First-principles data

[PBEsol] Sn adatom on W(211): shortest distance to an W atom at the transition state of the lowest-barrier hop = 2.82 Å, vertical distance above the clean surface's outermost atom at the saddle of the minimum-barrier hop = 1.63 Å, atoms-in-molecules (AIM) charge at the saddle point of the minimum-barrier hop = -0.04 e, unsigned Hirshfeld spin moment of the adatom in the transition state for the easiest hop = 0.00 Bohr magnetons
[r2SCAN+rVV10] isolated F adatom on the clean, W-terminated WC(0001) surface: shortest distance to an W atom at the transition state of the lowest-barrier hop = 2.16 Å, vertical distance above the clean surface's outermost atom at the saddle of the minimum-barrier hop = 1.60 Å, atoms-in-molecules (AIM) charge at the saddle point of the minimum-barrier hop = -0.75 e, unsigned Hirshfeld spin moment of the adatom in the transition state for the easiest hop = 0.00 Bohr magnetons